DFT results

- wurtzite aluminum nitride, Y replacing Al adjacent to Zr replacing Al, charge 0, spin 1/2, about Cs symmetry, nucleus: Al with 4 N at 1.82 to 1.91 Å, 3.29 Å from the atom with the most spin, mean of 2 alike: PBEsol on HSE06 geometries aluminum-27 nuclear quadrupole coupling eQV_zz/h 3.29 MHz, spin density integrated over the atom's Voronoi cell 0.009 electrons